DFT results

orthorhombic YInZnS3 (Cmcm), Cd_Zn, 1 out of 6 by DFT-HSE06 -> computed largest energy gap near the Fermi level 2.527 eV, computed energy of the lowest unoccupied state relative to the highest occupied state 2.527 eV
tetragonal BeZnSi2As4 (I-4) by DFT-PBEsol -> ΘD (elastic) 409.0 K